According to r²SCAN, niobium at an interstitial site (Nb_i) in cubic CoSi2 (Fm-3m) (remark: not checked against measurements) has a formation energy relative to the most stable Nb site in the extreme Co-rich limit, where a native defect has zero formation energy of 0.00 eV, a formation energy relative to the most stable Nb site in the extreme Si-rich limit, where a native defect has zero formation energy of 0.00 eV and a formation energy above that of the most favorable Nb site, for chemical potentials at the middle of their allowed range of 0.00 eV.